DFT results

When Tl<sub>2</sub>Cu<sub>3</sub>(SeO<sub>3</sub>)<sub>6</sub> [#2] is calculated with r2SCAN+U, the bulk elastic modulus is 29 GPa.
When Mn2V3O8 [P4332] is calculated with r2SCAN+U, the bulk elastic modulus is 137 GPa.
We ran r2SCAN+rVV10 on Ac5Sb4Te [Immm] and found that its bulk elastic modulus is 54 GPa.
We ran r²SCAN on Fe<sub>3</sub>Rh [#123] and found that its bulk elastic modulus is 201 GPa.
We ran r²SCAN on Hf<sub>2</sub>TiN<sub>2</sub> [#12] and found that its bulk elastic modulus is 218 GPa.
When Zn<sub>2</sub>GeS<sub>4</sub> [#121] is calculated with r²SCAN, the bulk elastic modulus is 48 GPa.
We ran r²SCAN on Sc3AlSi2 [Cmcm] and found that its bulk elastic modulus is 95 GPa.
When Ba<sub>2</sub>SnTe<sub>3</sub> [#15] is calculated with r2SCAN+rVV10, the bulk elastic modulus is 32 GPa.
We ran r²SCAN on HfW<sub>7</sub> [#229] and found that its bulk elastic modulus is 287 GPa.
We ran r²SCAN on Mn<sub>2</sub>TaSe<sub>6</sub> [#12] and found that its bulk elastic modulus is 43 GPa.
When YPt<sub>2</sub>Au<sub>3</sub> [#191] is calculated with r²SCAN, the bulk elastic modulus is 158 GPa.
When PdP<sub>4</sub> [#14] is calculated with r²SCAN, the bulk elastic modulus is 95 GPa.
We ran r2SCAN+U on Na<sub>3</sub>NbO<sub>4</sub> [#31] and found that its bulk elastic modulus is 45 GPa.
We ran r²SCAN on SrGa<sub>2</sub>O<sub>4</sub> [#14] and found that its bulk elastic modulus is 83 GPa.
We ran r2SCAN+U on GaMoF<sub>6</sub> [#148] and found that its bulk elastic modulus is 34 GPa.
We ran r²SCAN on CuHgTeI [Pna21] and found that its bulk elastic modulus is 27 GPa.